First-principles data

- Ti5Ru4Au [P4/mmm], 197Au Mössbauer spectrum: r2SCAN quadrupole splitting ΔE_Q of Au -0.39 mm/s, principal EFG component V_zz at the Au site -3.72 ×10²¹ V/m², EFG asymmetry (Au) 0.00
- orthorhombic Fe2GeO5 [Cmcm]: r2SCAN with spin–orbit coupling iron orbital moment m_orb for S ∥ c 0.017 μB, orbital moment μ_L of Fe with magnetisation parallel to [3 −4 0] 0.016 μB
- monoclinic MoZnO4 [C2/c], holes: HSE06 with spin–orbit coupling maximum PF/τ at room temperature 15 ×10¹⁰ W/(m K² s), maximum PF/τ at 600 K 31 ×10¹⁰ W/(m K² s), maximum PF/τ at 900 K 36 ×10¹⁰ W/(m K² s)
- LiAgCoF6 [C2/c]: r2SCAN+U avg. Bader charge (Li) 0.92 e, avg. Bader charge (Ag) 1.33 e, avg. Bader charge (Co) 1.98 e, avg. Bader charge (F) -0.71 e
- tetragonal AuNi4La2As3 [P-4m2]: r2SCAN Au quadrupolar coupling constant C_Q (absolute value) 167 MHz, highest Au NQR frequency 83.6 MHz
- orthorhombic MnLuRbTe3 [Cmcm]: r2SCAN with spin–orbit coupling μ_orb of Mn (spins ∥ b) 0.042 μB, orbital magnetic moment of manganese with spins along the a axis 0.041 μB
- tetragonal HgBa2Li3Sb4 [P-4m2]: r2SCAN+rVV10 Hg quadrupolar coupling constant C_Q (absolute value) 2.92 MHz, highest Hg NQR frequency 1.46 MHz
- tetragonal CaB2C2 [I4/mcm], B-on-C antisite defect (BC): HSE06 (+/0) thermodynamic transition level above the valence band edge 0.04 eV, donor ionization energy (+/0) 0.95 eV, acceptor ionization energy (0/-) 0.65 eV, (0/-) thermodynamic transition level below the conduction band edge 0.35 eV
- trigonal NpH2P2O6 [P-3m1]: r2SCAN+rVV10 site-resolved magnetic moment (Np) 2.60 μB
- tetragonal AlMoV14 [P4/mmm]: r2SCAN elastic modulus c13 92.5 GPa
- monoclinic Ti2O2F3 [Cc]: r2SCAN+U effective mass of holes along c* 6.8 m₀, m*_h,b 9.7 m₀, hole effective mass along [100] 15 m₀
- tetragonal MnScSb2 [P4/nmm]: r2SCAN with spin–orbit coupling scandium orbital moment m_orb for S ∥ c 0.008 μB, manganese orbital moment m_orb for S ∥ c 0.019 μB, orbital magnetic moment of manganese with spins along the a axis 0.026 μB